Computed values

Calculations on CdNaSb (Pnma, No. 62) with r2SCAN+rVV10 yield a rms displacement at 298 K (Na, a) of 0.162 Å, a rms displacement at 298 K (Na, b) of 0.174 Å, a rms displacement at 298 K (Na, c) of 0.167 Å, a rms displacement at 298 K (Cd, a) of 0.155 Å, a rms displacement at 298 K (Cd, b) of 0.134 Å and a rms displacement at 298 K (Cd, c) of 0.133 Å. Calculations on Sm2SiO4Se (Pbcm, No. 57) with r²SCAN yield a rms displacement at 298 K (O, a) of 0.075 Å, a rms displacement at 298 K (O, b) of 0.077 Å, a rms displacement at 298 K (O, c) of 0.077 Å, a rms displacement at 298 K (Se, a) of 0.087 Å, a rms displacement at 298 K (Se, b) of 0.099 Å and a rms displacement at 298 K (Se, c) of 0.086 Å. Calculations on ZnCaSrAs2 (Cmc21, No. 36) with r2SCAN+rVV10 yield a rms displacement at 298 K (Sr, a) of 0.095 Å, a rms displacement at 298 K (Sr, b) of 0.095 Å, a rms displacement at 298 K (Sr, c) of 0.136 Å, a rms displacement at 298 K (Ca, a) of 0.091 Å, a rms displacement at 298 K (Ca, b) of 0.108 Å and a rms displacement at 298 K (Ca, c) of 0.087 Å. With r²SCAN, we obtain for KGdC2O6 (C2/c, No. 15) a rms displacement at 298 K (K, a) of 0.124 Å, a rms displacement at 298 K (K, b) of 0.130 Å, a rms displacement at 298 K (K, c) of 0.154 Å, a rms displacement at 298 K (Gd, a) of 0.085 Å, a rms displacement at 298 K (Gd, b) of 0.078 Å and a rms displacement at 298 K (Gd, c) of 0.090 Å.